Computed values

Ir3 Mg4 Pd3 Ta2 (space group P4/mmm, no. 123) was studied in r2SCAN+rVV10, where its atomic volume equals 15.3 Å³ per atom. Within PBEsol+DMFT, Fe1 Pd1 Pt4 Sb1 (space group P4/mmm, no. 123) is found to have a largest paramagnetic-state d-shell local moment at long times of 3.051 Bohr magnetons and a largest instantaneous d-shell magnetic moment of 3.161 Bohr magnetons. P4 S3 Se2 (space group C2/c, no. 15) (at the lattice parameters of As$_4$Se$_2$S$_3$) was studied in r2SCAN+rVV10, where its median photon energy of the optical transitions equals 4.510 eV. Al4 Cu1 Ir2 Ni1 (space group Amm2, no. 38) was studied in PET-OMat-S (machine-learned potential), where its minimum optical phonon frequency ω$_{min}$ at the Γ point (imaginary modes negative) equals 86.47 cm^-1. C2 Sn1 Ta4 Te1 (space group P$\bar{6}$m2, no. 187) was studied in PET-MAD-S 1.6 (machine-learned potential), where its formation enthalpy equals -0.39 eV atom⁻¹. Within PET-OMat-S (machine-learned potential), Sc6TeSSe (space group Cm) is found to have an atomic volume of 21.6 Å³ per atom. In experiments on Ni2 Np1 (cubic Laves phase (MgCu2 type), Fd-3m), the saturation moment per atom is 0.333 μB (magnetization). Within PBEsol+SOC, Ni2 Np1 (space group R$\bar{3}$m, no. 166) is found to have a magnetic moment of 0.00 μ_B/atom. Within B3PW91, La3 Lu1 O9 Sc2 (space group P3m1, no. 156) (under biaxial strain of -1% in the (0001) plane) is found to have a calculated direct gap E$_g$,dir of 4.806 eV. Within DFT-PBEsol, MnPt4Fe5 (space group P4/m) is found to have a calculated density of 14.01 g cm⁻³, an average distance from each atom to its closest neighbor of 2.621 Å, an a-axis lattice constant of 5.930 Å, a lattice parameter c of 3.758 Å and a mean distance d$_{avg}$ of the 12 nearest atoms from the Fe site of 2.654 Å. Al2 Co1 O8 Te1 (space group Cmmm, no. 65) was studied in PBEsol+SOC, where its magnetic moment equals 0.08 μ_B/atom. C2 La1 (space group C2/c, no. 15) was studied in DFT-PBEsol, where its Debye temperature from elastic constants equals 345.1 K. C1 S1 V2 (space group P6$_3$/mmc, no. 194) was studied in DFT (LDA), where its atomic volume equals 10.7 Å³ per atom. La1 Lu1 Mg1 O4 (space group Aem2, no. 39) was studied in HSE06@PBE, where its calculated direct gap E$_g$,dir equals 5.888 eV. C9 Si2 Sn1 (space group P$\bar{4}$m2, no. 115) (+3.6% [110] uniaxial strain) was studied in DFT-r2SCAN, where its mean transverse strain ε$_{trans}$ equals -0.713 %. Ba4SbO6 (space group R-3c) was studied in DFT (LDA), where its N(E) within ~0.4 eV of E$_F$ equals 0.222 states/eV per atom. Within DFT (LDA), C6H8N2O2 (space group P21/c) is found to have a directionally averaged hole effective mass (harmonic mean) of 2.775 m_0.